DFT results

- reaction Ru(acac)* + O* → Ru(CH3C(O)CHC(CH2)O)* + OH* on Ru(10-15), acac: acetylacetonate: RPBE//rev-vdW-DF2 activation barrier from the separately adsorbed reactants 1.79 eV
- Al(CH3)2Cl2(a) + Cu(a) → Al(CH3)Cl2(a) + Cu(CH3)(a) on θ-CuAl2(001) (Al-terminated): optB88-vdW//rev-vdW-DF2 (remark: the same calculation in rev-vdW-DF2 missed its lab check; the surface itself rearranges) activation barrier from the separately adsorbed reactants 1.02 eV